Calculated properties

1. trigonal ScAgTe$_{2}$ (P$\bar{3}$m1): vdW-DF2 formation enthalpy -0.78 eV atom⁻¹
2. CsRbAl2S4 (C2): r2SCAN-L formation enthalpy -1.50 eV atom⁻¹
3. orthorhombic ordered Mg$_{0.5}$Zn$_{0.5}$Te (Pmc2$_{1}$): r2SCAN formation enthalpy -0.79 eV atom⁻¹
4. hexagonal HfAgGa (P$\bar{6}$m2): mBEEF formation enthalpy -0.33 eV atom⁻¹
5. rhombohedral CdGa$_{4}$Bi$_{4}$Te (R3m): SOGGA formation enthalpy 0.02 eV atom⁻¹
6. rhombohedral ordered Mg$_{0.2}$Zn$_{0.8}$S (R$\bar{3}$m): SevenNet-0 (machine-learned potential) formation enthalpy -0.68 eV atom⁻¹
7. cubic Lu$_{3}$GaC (Pm$\bar{3}$m): r2SCAN formation enthalpy -0.67 eV atom⁻¹
8. orthorhombic niobium phosphide (Cmcm): vdW-DF3-opt2 formation enthalpy -0.79 eV atom⁻¹
9. trigonal Ce$_{2}$N$_{2}$Te (P$\bar{3}$m1): r2SCAN formation enthalpy -1.72 eV atom⁻¹
10. orthorhombic TiTaMoAl (Pmmm): r2SCAN formation enthalpy -0.22 eV atom⁻¹
11. MoTaAlC (P63mc): PBEsol formation enthalpy -0.40 eV atom⁻¹
12. tetragonal NaLi$_{2}$VO$_{4}$ (I$\bar{4}$2m): MS2 formation enthalpy -2.39 eV atom⁻¹
13. AgScZr2 (Pmm2): optB88-vdW (remark: doubtful: it includes the strain energy of another functional's geometry) formation enthalpy -0.12 eV atom⁻¹
14. orthorhombic HfGeSi$_{2}$O$_{8}$ (Immm): PBEsol formation enthalpy -2.63 eV atom⁻¹
15. HfMo2Se2Te4 (P-6m2): rVV10 formation enthalpy -0.47 eV atom⁻¹
16. TiRh4Al3 (I4/mmm): r2SCAN formation enthalpy -1.11 eV atom⁻¹
17. rhombohedral Cd$_{2}$Zn$_{3}$S$_{3}$Se$_{2}$ (R3m): AM05 formation enthalpy -0.61 eV atom⁻¹
18. orthorhombic NbWAlCu (Pmm2): HSE06 (remark: doubtful: it includes the strain energy of another functional's geometry) formation enthalpy 0.09 eV atom⁻¹
19. Ti2NbPt (Fm-3m): HSE06 formation enthalpy -0.57 eV atom⁻¹
20. tetragonal Sr$_{2}$Ca$_{3}$Bi$_{2}$O$_{2}$ (P$\bar{4}$m2): PBEsol formation enthalpy -1.80 eV atom⁻¹
21. orthorhombic TiVC (Pmn2$_{1}$): WC (remark: doubtful: it includes the strain energy of another functional's geometry) formation enthalpy -0.65 eV atom⁻¹
22. CaTaNO2 (P4mm): HSE06 formation enthalpy -2.44 eV atom⁻¹
23. monoclinic ordered Sc$_{0.6}$In$_{0.4}$N (C2/m): r2SCAN formation enthalpy -1.25 eV atom⁻¹
24. Mg3Rh2Cu (P4/mmm): rSCAN formation enthalpy -0.39 eV atom⁻¹
25. monoclinic ScSb$_{3}$STe$_{5}$ (Pm): LDA (remark: doubtful: it includes the strain energy of another functional's geometry) formation enthalpy -0.43 eV atom⁻¹
26. orthorhombic Ti$_{3}$NbC$_{2}$N$_{2}$ (Pmm2): r2SCAN-L (remark: doubtful: it includes the strain energy of another functional's geometry) formation enthalpy -0.88 eV atom⁻¹
27. trigonal Hf$_{3}$SSe$_{5}$ (P31m): rVV10 formation enthalpy -1.35 eV atom⁻¹
28. tetragonal NaHg$_{2}$GaTe$_{4}$ (I$\bar{4}$2m): HSE06 formation enthalpy -0.48 eV atom⁻¹
29. tetragonal Ba$_{2}$SrSnO (P4/mmm): LAK formation enthalpy -1.56 eV atom⁻¹
30. tetragonal ZnGa$_{2}$SnN$_{4}$ (I$\bar{4}$): r2SCAN formation enthalpy -0.36 eV atom⁻¹
31. monoclinic InGaY$_{4}$N$_{6}$ (Cm): r2SCAN+SOC (remark: doubtful: it includes the strain energy of another functional's geometry) formation enthalpy -1.24 eV atom⁻¹
32. trigonal TiPtTe$_{4}$ (P$\bar{3}$m1): r2SCAN+D3(BJ)-ATM formation enthalpy -0.62 eV atom⁻¹